Q: What does PW91 give for Bi substituting for Si (next to 8 Ni and 3 Pt) in Pt3Ni5Si4 (P3m1) (25% Bi)?
A: The density of states within about 0.4 eV of the Fermi level is 0.448 states/eV per atom.

Task: estimate the PBEsol result for monoclinic Ti2NbAl9 (#12).
Answer: density of states within about 0.4 eV of the Fermi level 0.352 states/eV per atom

Task: estimate the r2SCAN+rVV10 result for the Cl_Se defect in trigonal PtSeTe (#156) (1 in 9).
Answer: density of states within about 0.4 eV of the Fermi level 0.320 states/eV per atom

Q: What does PBE+D3 give for orthorhombic ordered AgAl0.5In0.5 (#25)?
A: The density of states within about 0.4 eV of the Fermi level is 0.294 states/eV per atom.

Task: estimate the PBEsol result for orthorhombic Fe3Co4In (#47).
Answer: density of states within about 0.4 eV of the Fermi level 0.629 states/eV per atom, spin polarisation near the Fermi level -38.43 % and largest spin moment on one atom 2.813 μB

Task: estimate the PBE result for C substituting for N (next to 5 Ta and 1 W) in Ta3W2Cr3N4 (P4mm) (12.5% C).
Answer: density of states within about 0.4 eV of the Fermi level 0.382 states/eV per atom

Q: What does r²SCAN give for the Cu_Li defect in tetragonal LiFe2ZnAs2 (#99) (1 in 4)?
A: The density of states within about 0.4 eV of the Fermi level is 0.548 states/eV per atom.

Task: estimate the PBEsol result for Fe substituting for Ru in ThRu2B2 (Fddd) (25% Fe).
Answer: density of states within about 0.4 eV of the Fermi level 0.408 states/eV per atom

Q: What does PBEsol give for fcc La (Fm-3m)?
A: The density of states within about 0.4 eV of the Fermi level is 1.666 states/eV per atom.

Q: What does WC give for hexagonal Ta3WN4 (#187)?
A: The density of states within about 0.4 eV of the Fermi level is 0.281 states/eV per atom.

Q: What does r²SCAN give for a neutral Li interstitial in SnGe (F-43m) (32-atom cell)?
A: The density of states within about 0.4 eV of the Fermi level is 0.122 states/eV per atom.

Task: estimate the rev-vdW-DF2 result for the Bi_Ge defect in orthorhombic ordered WGe0.5Si1.5 (#38) (16.7% Bi).
Answer: density of states within about 0.4 eV of the Fermi level 0.185 states/eV per atom

Q: What does LDA give for Pd3Pt2NiSi3 (Pm)?
A: The density of states within about 0.4 eV of the Fermi level is 0.243 states/eV per atom.

Q: What does revTPSS give for the O_N defect in trigonal In3NAs2 (#156) (1 in 4)?
A: The density of states within about 0.4 eV of the Fermi level is 0.122 states/eV per atom.

Q: What does revTPSS give for the Mn_Fe defect in rhombohedral silver ferrite (AgFeO2) (#166) (25% Mn)?
A: The density of states within about 0.4 eV of the Fermi level is 0.480 states/eV per atom, the spin polarisation near the Fermi level is -79.79 %, the net spin moment of the cell is 5.132 μB and the largest spin moment on one atom is 2.591 μB.

Q: What does r²SCAN give for the Ni_Pt^0 defect (next to 4 Mn, 4 Ni and 4 Pt) in tetragonal Mn2Pt3Ni3 (#99) (32-atom cell)?
A: The density of states within about 0.4 eV of the Fermi level is 0.587 states/eV per atom, the spin polarisation near the Fermi level is -21.32 %, the net spin moment of the cell is 42.34 μB and the largest spin moment on one atom is 3.777 μB.